DFT results

Within r2SCAN+rVV10, a surface As atom (bonded to 3 Ga, and to Ga of the adsorbate; 0.2 Å below the adsorbate-free surface's top heavy atom) beside intact adsorbed GaEt3 on clean GaAs(110) surface (at a coverage of 0.74/nm²) (remark: at best metastable, as a reacted form is lower) is found to have a shortest bond length As-Ga of 2.42 Å, a longest bond length As-Ga of 2.47 Å and a bond length As-Ga (to the adsorbate) of 2.60 Å.